amorphous InGaZnO4, O atom (neighbours Ga at 1.85 Å (which has 4 O), Ga at 1.96 Å (5 O), In at 2.16 Å (5 O)), defect-free, quenched sample 1, 1 eV broadening, energy scale calibrated to ZnO's measured peak / LAK with a full core hole on r²SCAN geometries (remark: such values missed their lab check; a learned potential made the glass) / onset of the O K-edge absorption (where the cross-section reaches 0.25 Mb): 532.37 eV / centroid of the O K-edge absorption (over 528 to 548 eV): 538.56 eV / peak energy of the O K-edge absorption (1st of 2 peaks): 534.2 eV / peak energy of the O K-edge absorption (2nd of 2 peaks): 543.4 eV